Formula	Case	Theory	Remark	Result
isolated slab with 6 metal-atom layers built from bulk non-polar Pbcn ZrO2 in the (100) orientation	indexed on a 5.0 × 5.6 × 5.2 Å cell, with 1 HF taken up on each face per 29 Å² cell	HSE06 on r²SCAN+rVV10 geometries	not checked against measurements; the Pbcn crystal isn't quite a minimum; sensitive to the arrangement of H; the k-mesh can miss a band edge	average bulk-based EA of the two surfaces 3.04 eV
freestanding (-111)-oriented monoclinic Hf0.5Zr0.5O2 (P21/c) thin film with a thickness of 3 cation layers	Hf and Zr in alternate planes, with 4 × (O replaced by 2 F) on each face per 44 Å² cell	r²SCAN+rVV10	not checked against measurements; the k-mesh can miss a band edge	electron affinity (E_vac − bulk EC), higher-E_vac face 5.32 eV; electron affinity χ of the lower-E_vac face, referenced to the bulk conduction band minimum 5.28 eV